DFT results

When the reaction WCl5 → WCl4* + Cl* on amorphous SiO2 with 4.1 OH per nm² (1.45 nm² cell, gas at 10 Pa) is calculated with transition-state theory on HSE06-D3(BJ)//r²SCAN+rVV10 (remark: r2SCAN+rVV10 missed its lab check on sticking probabilities; one patch of a glass that a learned potential made; the slab has a lower form; with estimated vibrations), the log10 of the rate constant of the reaction from the adsorbed state in s⁻¹ (250 °C) is -15.5.